Calculated properties

Compound	System	Method	Remark	Result
M-phase (P21/c) HfO₂ (010) film with 6 layers of metal ions and vacuum on both sides	pristine surfaces, ε_biaxial = -3%	r2SCAN+rVV10	this method missed its lab check	expansion (+) or contraction (−) of the 1–2 cation layer spacing relative to bulk (numbering starts at the outermost layer, both faces averaged) -7.3 %; expansion (+) or contraction (−) of the 2–3 cation layer spacing relative to bulk (numbering starts at the outermost layer, both faces averaged) 2.0 %; expansion (+) or contraction (−) of the 3–4 cation layer spacing relative to bulk (numbering starts at the outermost layer, both faces averaged) -0.5 %
a free-standing (111) film of 5 cation layers cut from polar orthorhombic (Pca21) Hf0.5Zr0.5O2	polar axis c, Hf and Zr in alternate planes, with 2 H2O taken up on each face per 45 Å² cell	r2SCAN+rVV10	not checked against measurements	cation interlayer relaxation Δd_1,2 vs. bulk (counted from the P+ surface) -2.4 %; cation interlayer relaxation Δd_2,3 vs. bulk (counted from the P+ surface) 1.1 %; cation interlayer relaxation Δd_3,4 vs. bulk (counted from the P+ surface) 0.6 %; cation interlayer relaxation Δd_4,5 vs. bulk (counted from the P+ surface) 0.7 %
polar o-phase (Pca21) ZrO₂ (011) film with 6 layers of metal ions and vacuum on both sides	polar axis: c, cell area: 38 Å², adsorbed H₂O: 3 per face, H⁺ moved from positive to negative face: 1	r2SCAN+rVV10	not checked against measurements	cation interlayer relaxation Δd_1,2 vs. bulk (counted from the P+ surface) -7.0 %; cation interlayer relaxation Δd_2,3 vs. bulk (counted from the P+ surface) 3.2 %; cation interlayer relaxation Δd_3,4 vs. bulk (counted from the P+ surface) -1.1 %; cation interlayer relaxation Δd_4,5 vs. bulk (counted from the P+ surface) 1.1 %; cation interlayer relaxation Δd_5,6 vs. bulk (counted from the P+ surface) -4.3 %
substrate-free cubic CeO₂ film (Fm-3m fluorite phase, (100) orientation, 3 cation layers)	unpassivated	r2SCAN+rVV10	this method missed its lab check	expansion (+) or contraction (−) of the 1–2 cation layer spacing relative to bulk (numbering starts at the outermost layer, both faces averaged) 1.7 %